A Hg$_{\mathrm{Ti}}$ center in tetragonal SrTiO$_3$ (I4/mcm) (charge -1, spin 1/2, about C1 symmetry, nucleus: Sr with 11 O at 2.54 to 2.91 Å, 3.41 Å from the atom with the most spin, mean of 2 alike) was studied in HSE06 (remark: this charge is never the stable one; some of the distortion may be the host's own; the isotropic part lacks core polarization), where its ⁸⁷Sr hyperfine principal value A$_1$ (ordered by increasing magnitude) equals 1.03 MHz, its ⁸⁷Sr hyperfine principal value A$_2$ (ordered by magnitude) equals 1.05 MHz and its ⁸⁷Sr principal hyperfine coupling constant of largest magnitude equals 1.08 MHz. Within HSE06, a Sr$_{\mathrm{Ga}}$ center in GaN (charge +1, spin 1, about Cs symmetry, nucleus: Sr with 5 N at 2.30 to 3.00 Å, part of the defect, 2.34 Å from the atom with the most spin) (remark: rough, as it's sensitive to the k-mesh; the isotropic part lacks core polarization) is found to have a ⁸⁷Sr hyperfine principal value A$_1$ (ordered by increasing magnitude) of -14.4 MHz, a ⁸⁷Sr hyperfine principal value A$_2$ (ordered by magnitude) of -24.7 MHz and a ⁸⁷Sr principal hyperfine coupling constant of largest magnitude of -35.6 MHz.